| Crystal | Space group | System | Functional | Remark | Result |
|---|---|---|---|---|---|
| (010) monoclinic Cd<sub>3</sub>SeTe<sub>2</sub> surface | #9 | slab thickness = 6.7 Å | r2SCAN | - | surface energy per unit area 0.33 J m⁻² |
| tetragonal ZrNiCuSi<sub>2</sub> | #119 | - | SevenNet-l3i5 (machine-learned potential) | - | minimum optical phonon frequency ω<sub>min</sub> at the Γ point (imaginary modes negative) 136.7 cm^-1 |
| SrVP2O8 | C2/m | neutral O vacancy (site 3 of 3), 48-atom cell, from the pure elements | r2SCAN | - | E<sub>f</sub> 4.71 eV |
| HfPtS<sub>3</sub>Se | - | free-standing 2D crystal | HSEsol | doubtful | electron affinity (EA) 5.04 eV |
| LaYCu<sub>2</sub>Si<sub>2</sub> | - | (11-20) surface slab, thickness: approx. 8 Å, indexing: ordered cell, substitution: Au for outermost Cu | r2SCAN | - | density of states N(E) averaged over approximately E<sub>F</sub> ± 0.2 eV 0.434 states/eV per atom |
| TlAsSe3 | P21, No. 4 | - | HSE06 | doubtful: it includes the strain energy of another functional's geometry | E<sub>f</sub> -0.18 eV per atom |
| monoclinic TiCoSi | #11 | - | PBEsol+SOC | - | density of states N(E) averaged over approximately E<sub>F</sub> ± 0.4 eV 0.750 states/eV per atom |
| rhombohedral Na<sub>4</sub>BaAs<sub>2</sub> | #166 | - | r²SCAN+SOC | - | CBM effective mass 0.13 m0 |
| body-centered tetragonal In | - | substitutional Ga atom (Ga<sub>In</sub>), 1 out of 32 | r2SCAN | - | density of states N(E) averaged over approximately E<sub>F</sub> ± 0.4 eV 0.396 states/eV per atom |
| tetragonal Ba<sub>2</sub>Pd<sub>4</sub>AuSn<sub>3</sub> | #115 | neutral Au vacancy (V<sub>Au</sub>), simulation box of 40 atoms | PBEsol | doubtful: it relaxed to a cell whose proportions differ from the given one's by over 8% | density of states N(E) averaged over approximately E<sub>F</sub> ± 0.4 eV 0.554 states/eV per atom |
| Ba2Ag4SnGe3 | P-4m2 | - | HSE06 | - | density of states N(E) averaged over approximately E<sub>F</sub> ± 0.4 eV 0.433 states/eV per atom |
| (010) monoclinic Cu<sub>2</sub>HgSiSeTe<sub>3</sub> surface | #8 | slab thickness = 8.5 Å | HSE06 | doubtful: the cells may differ in a second way, such as a distortion that only some of them made, so their differences needn't come from the stated change | VBM depth below vacuum 5.78 eV |